DFT results

At the HSE06 level, LaAuO$_2$ in Pnnm ((010) biaxial strain, ε$_∥$ = +1.5%, ε$_⊥$ = 0) shows a calculated band gap of 3.5 eV.